DFT results

[MACE-MPA-0+D3(BJ) (machine-learned potential)] InAl₂NP₂ (space group I4̄m2, No. 119): polycrystalline shear modulus in the Voigt-Reuss-Hill approximation = 37.69 GPa, Young's modulus (Voigt–Reuss–Hill average) = 101.3 GPa, elastic modulus C11 = 177.0 GPa, elastic modulus C12 = 67.67 GPa, elastic modulus C13 = 90.51 GPa, elastic modulus C33 = 129.8 GPa
[MACE-MPA-0 (machine-learned potential)] AgBSe₂ (space group I4̄2d, No. 122) (remark: doubtful: the cell is unstable against strain in DFT): polycrystalline shear modulus in the Voigt-Reuss-Hill approximation = 18.33 GPa, Young's modulus (Voigt–Reuss–Hill average) = 50.67 GPa, elastic modulus C11 = 103.5 GPa, elastic modulus C12 = 71.27 GPa, elastic modulus C13 = 61.65 GPa, elastic modulus C33 = 72.57 GPa
[DFT (PBEsol)] Ga₂Se₂Te (space group I4₁md, No. 109): polycrystalline shear modulus in the Voigt-Reuss-Hill approximation = 16.13 GPa, Young's modulus (Voigt–Reuss–Hill average) = 39.37 GPa, elastic modulus C11 = 53.36 GPa, elastic modulus C12 = 12.93 GPa, elastic modulus C13 = 10.34 GPa, elastic modulus C33 = 39.89 GPa
[EAM (force field)] AgCu2Al (space group Pmmn): polycrystalline shear modulus in the Voigt-Reuss-Hill approximation = 26.57 GPa, Young's modulus (Voigt–Reuss–Hill average) = 73.72 GPa, Poisson's ratio from the Hill-averaged bulk and shear moduli = 0.387, polycrystalline longitudinal sound velocity = 4.421 km/s, polycrystalline transverse sound velocity = 1.897 km/s, Debye temperature ΘD from the average sound velocity = 260.4 K
[PET-OMat-S (machine-learned potential)] Mg₂CdHgSe₄ (space group Cm, No. 8): polycrystalline shear modulus in the Voigt-Reuss-Hill approximation = 15.30 GPa, Young's modulus (Voigt–Reuss–Hill average) = 41.12 GPa, Poisson's ratio from the Hill-averaged bulk and shear moduli = 0.344, polycrystalline longitudinal sound velocity = 3.611 km/s, polycrystalline transverse sound velocity = 1.763 km/s, Debye temperature ΘD from the average sound velocity = 192.9 K
[PET-OMat-S (machine-learned potential)] Ag₂HgGeS₃Se (space group Cm, No. 8): polycrystalline shear modulus in the Voigt-Reuss-Hill approximation = 16.00 GPa, Young's modulus (Voigt–Reuss–Hill average) = 43.30 GPa, Poisson's ratio from the Hill-averaged bulk and shear moduli = 0.353, polycrystalline longitudinal sound velocity = 3.551 km/s, polycrystalline transverse sound velocity = 1.692 km/s, Debye temperature ΘD from the average sound velocity = 194.6 K
[SevenNet-l3i5 (machine-learned potential)] Y2Mn2ReNiSi4 (space group I-4): polycrystalline shear modulus in the Voigt-Reuss-Hill approximation = 52.44 GPa, Young's modulus (Voigt–Reuss–Hill average) = 139.0 GPa, highest zone-center phonon frequency of the computed cell = 414.3 1/cm, ΔE_mix vs. P4̄m2 Y₂Mn₃NiSi₄ and P4̄m2 Y₂Re₃NiSi₄ = 3.753 meV per atom, Poisson's ratio from the Hill-averaged bulk and shear moduli = 0.326, polycrystalline longitudinal sound velocity = 5.517 km/s
[PET-OMat-S (machine-learned potential)] Cd₄PdPtCu₆ (space group R3̄m, No. 166): polycrystalline shear modulus in the Voigt-Reuss-Hill approximation = 36.69 GPa, Young's modulus (Voigt–Reuss–Hill average) = 99.11 GPa, elastic modulus C11 = 165.6 GPa, elastic modulus C12 = 86.72 GPa, elastic modulus C13 = 80.48 GPa, elastic modulus C33 = 169.2 GPa